First-principles data

beta-gallia, Fe substituting for Ga complexed with Be substituting for Ga, in its lowest form at each charge | DFT (r2SCAN) (remark: not checked against measurements) | transition level above valence band (+1/0) 0.71 eV | pressure coefficient of the transition level's height above the valence band (+1/0) 15 meV/GPa | pressure coefficient of the transition level's depth below the conduction band (+1/0) 30 meV/GPa
2H-tungsten(IV) selenide (space group No. 194), P substituting for Se complexed with Mo substituting for W, 2H polytype, at the measured lattice, charge 0, Cs symmetry, local vibrational mode: the highest of 3, mainly a stretch of Mo-P | DFT (r2SCAN) | harmonic wavenumber 367 cm-1
pristine GaAs (110) facet, C atom (bonded to 3 H and N; one of 8 alike) of intact adsorbed Ti(NMe2)4, coverage 0.74 per nm² | PBEsol ΔSCF on r2SCAN+rVV10 geometries (remark: its lab check passed, but had no case like this) | core-level C 1s binding energy (from the vacuum level of the adsorbate-free surface, calibrated to one measured line) 291.12 eV
rock-salt lead monoselenide (space group No. 225), Ru interstitial | hybrid DFT (HSE06) (remark: a lower state may be missing; this method missed its lab check) | lowest stable charge 0.00 e
near-interface N vacancy in Si$_{3}$N$_{4}$/GaN(1-100), 4.4 Å into the GaN from interface 2, at a site bonded to 4 Ga | hybrid DFT (HSE06) (remark: one site in one model) | net spin moment (charge state 0) 1 μB | shortest distance across the vacancy, Ga-Ga (charge state 0) 2.95 Å | largest Hirshfeld spin of one atom, on Ga (charge state 0) 0.15 μB
H-terminated Ge(111) (one H per surface Ge atom), etch step (*Ge)Si(OH)3 + H2O(g) → *GeH + Si(OH)4(g) (H2O breaking the last Si-Ge back bond), 1.25 nm² cell | r2SCAN+rVV10 (remark: its k-points omit Γ, so the gap may be too wide) | highest occupied level of the slab (before the step, relative to vacuum) -4.57 eV | lowest unoccupied level of the slab (before the step, relative to vacuum) -3.09 eV | highest occupied level of the slab (after the step, with any gaseous product gone, relative to vacuum) -4.69 eV
MoCl$_{4}$ adsorbed on NH-precovered Mo(321) with 12.6 NH per nm², 1.11 nm² cell | rev-vdW-DF2 (remark: this method missed its lab check on clean surfaces; it may split as it lands) | adsorption energy (negative if bound) -4.69 eV
niobium disilicide (space group No. 180), Ca diffusion via vacancies, on Si's site, paired with a vacancy of Si | DFT (r2SCAN) (remark: not checked against measurements; activation energies built on it missed their lab check) | migration barrier (along [001]) 1.88 eV | upper bound on the migration barrier (in all three dimensions) 2.32 eV | top of the highest hop in which the guest moves (above the lowest guest-vacancy pair) 1.78 eV